Compound, Space group, Case, Functional, Remark, Result
monoclinic Ag8 Sc1 Zn2 (110), C2/m, thickness t = 4.0 Å, hybrid DFT (HSE06), doubtful: it includes the strain energy of another functional's geometry, surface energy σ 1.06 J/m^2
Sn6AsTe3S2, C2/m, -, DFT (PBEsol), -, density of states within about 0.4 eV of the Fermi energy 0.325 states/eV per atom; modulus of rigidity (Hill average) 24.29 GPa; aggregate Young's modulus Y (VRH) 63.50 GPa; Poisson's ratio (Voigt–Reuss–Hill average) 0.307; polycrystalline longitudinal sound velocity 3.714 km/s; transverse sound velocity vt of the polycrystalline aggregate 1.959 km/s
MgRuNiAl, F-43m, -, hybrid DFT (HSE06), doubtful: it includes the strain energy of another functional's geometry, enthalpy of formation -0.48 eV/atom
tetragonal Ag1 Zr4 (001), I4/mmm, thickness t = 10.6 Å, hybrid DFT (HSE06), -, density of states within about 0.2 eV of the Fermi energy 0.829 states/eV per atom